Calculated properties

crystal, space group, case, functional, remark, result
Pt₂In₃, "P-3m1, #164", along: 0 0 1, r2SCAN, -, theoretical tensile strength 6.9 GPa; tensile strain at maximum stress 8 %
CsTlTiO3, P21, -, HSEsol, -, mean atomic volume 20.0 A^3/atom
CoCr₂O₇, "C2, #5", -, PBE, -, mean atomic volume 13.5 A^3/atom
Ag₃P₂O₇, "Cmm2, #35", -, r2SCAN, -, density 4.42 g/cm3; cohesive energy per atom 4.39 eV/atom
Ni₂AlSi₃, "R3m, #160", -, r2SCAN, -, mean atomic volume 13.2 A^3/atom
K2V2HCl5, Amm2, -, r²SCAN+rVV10, -, net magnetization 0.00 Bohr magnetons per atom
RbBe₂PS, "P3m1, #156", -, r2SCAN, -, net magnetization 0.00 Bohr magnetons per atom
Na₂AgCuF₆, "P2₁/c, #14", -, r2SCAN, -, mean atomic volume 12.6 A^3/atom
RbTlI₂, "I4₁/amd, #141", -, r2SCAN, -, net magnetization 0.00 Bohr magnetons per atom
NaYSe2, R-3m, -, r2SCAN, -, ΔHf -2.00 eV/atom
Li4Fe3WO8, C2, -, r²SCAN+U, -, ΔHf -1.97 eV/atom
LuSc₂Hf₆, "R3m, #160", -, r2SCAN, the magnetic order is undecided, maximum magnetic moment on an individual atom 0.31 μ_B; saturation magnetization 0.08 T; modulus of the electron spin polarization P(EF) 17 %; energy of the lowest non-ferromagnetic order relative to the ferromagnetic state 0.0 meV per magnetic atom